## Pb3Sn2SeTe4 [Imm2]
DFT (PBEsol) results
remark: without LO-TO splitting
highest phonon wavenumber at q = 0 (without LO–TO splitting): 125 cm⁻¹

## Sc2MoMn (110) surface [P4mm, tetragonal], film 4.3 angstroms in thickness
HISS results
work function: 3.90 eV

## Cd2HgSSe2 (110) surface [Cmc21, orthorhombic], film 12.8 angstroms in thickness
r2SCAN meta-GGA results
surface formation energy: 0.26 J/m^2

## Ca2CdO3 (10-10) surface [P-3m1, trigonal], film 8.8 angstroms in thickness
HSE06 hybrid DFT results
average nearest-neighbor distance: 2.212 Å
slab thickness between the outermost nuclei: 7.500 Å
shortest interatomic distance: 2.119 Å

## TiRuRhZn (110) surface [F-43m, cubic], film 8.5 angstroms in thickness
r2SCAN meta-GGA results
average nearest-neighbor distance: 2.520 Å
slab thickness between the outermost nuclei: 6.708 Å
shortest interatomic distance: 2.482 Å

## Pb2Ti3O8 (110) surface [C2/m, monoclinic], film 10.6 angstroms in thickness
r2SCAN+rVV10 results
ionization potential: 5.70 eV

## MgCu2GeSe4 [I-42m, tetragonal]
PET-OMat-S (machine-learned potential) results
stiffness matrix element C44: 31.82 GPa
Poisson's ratio from the Hill-averaged bulk and shear moduli: 0.317
longitudinal sound speed in the polycrystalline material: 4.248 km s⁻¹
polycrystalline transverse sound velocity: 2.199 km s⁻¹
Debye temperature (elastic): 256.7 K

## ZrRuAl [Cmcm, orthorhombic]
PET-MAD-S 1.6 (machine-learned potential) results
Hill shear modulus: 59.52 GPa
isotropic Young's modulus in the Voigt–Reuss–Hill (VRH) scheme: 157.0 GPa
Poisson's ratio from the Hill-averaged bulk and shear moduli: 0.319
longitudinal sound speed in the polycrystalline material: 5.630 km s⁻¹
polycrystalline transverse sound velocity: 2.902 km s⁻¹
Debye temperature (elastic): 375.0 K

## Ag4Al3 [Cm, monoclinic]
DFT (PBEsol) results
D(E) averaged from about 0.4 eV below to about 0.4 eV above EF: 0.290 states/eV per atom

## ZrGe2O6 [C2/c], Sc substituting for Zr, 1 in 4
r2SCAN meta-GGA results
remark: doubtful: the cell may not be fully relaxed
maximum local spin moment: 0.255 μ_B

## Hf4NbN4 [I4/m, tetragonal]
r2SCAN meta-GGA results
calculated band gap: 0.00 eV

## ordered CaAuP0.5Sb0.5 [P3m1, trigonal]
PET-OMat-S (machine-learned potential) results
compression modulus: 54 GPa

## K2Cu2SiC3 [I4mm, tetragonal]
HSE06 hybrid DFT results
calculated band gap: 1.93 eV

## Ti3S5Te [P3m1, trigonal], P_Te defect, 1 in every 4 substituted
HISS results
D(E) averaged from about 0.4 eV below to about 0.4 eV above EF: 0.144 states/eV per atom

## Ti2NbSb, (110) film, around 10 Å in thickness, indices relative to the ordered structure's axes, outermost Sb exchanged for Bi
HSEsol results
D(E) averaged from about 0.2 eV below to about 0.2 eV above EF: 0.554 states/eV per atom

## ordered Ga0.2Al0.8N (100) surface [I-4, tetragonal], film 7.0 angstroms in thickness
TASK results
ionization potential: 5.70 eV

## CoNiCu6 [P3m1], (11-20) surface, 5.0 Å film
SevenNet-l3i5 (machine-learned potential) results
surface formation energy: 1.74 J/m^2

## CdHg2STe2 (100) surface [Imm2, orthorhombic], film 4.5 angstroms in thickness
DFT (PBEsol) results
ionization potential: 5.07 eV

## Sc2Ir3Ga [P-3m1], (10-10) surface, 11.5 Å film
rev-vdW-DF2 results
remark: doubtful: it includes the strain energy of another functional's geometry
surface formation energy: 2.40 J/m^2

## Sc3Rh2In3 [P-62m, hexagonal], Al_In defect, 1 in every 9 substituted
rev-vdW-DF2 results
remark: doubtful: it includes the strain energy of another functional's geometry
substitution energy E_sub: -0.01 eV

## U2Co2Sn [P4/mbm]
r2SCAN+SOC results
remark: doubtful
D(E) averaged from about 0.4 eV below to about 0.4 eV above EF: 1.308 states/eV per atom
maximum local spin moment: 1.584 μ_B
max. abs. orbital moment on a single atom: 0.928 μ_B

## NbMnRuIr [F-43m, cubic]
HSE06 hybrid DFT results
remark: doubtful: it includes the strain energy of another functional's geometry
formation energy: -0.59 eV/atom

## Al2PBi [I-42d], Ge substituting for P, 1 in 8
HSE06 hybrid DFT results
remark: doubtful: it includes the strain energy of another functional's geometry
substitution energy E_sub: 1.98 eV

## CaIrO3, (001) film, roughly 10 Å in thickness, outermost O sites occupied by Se
HISS results
magnetic moment per atom: 0.10 μB per atom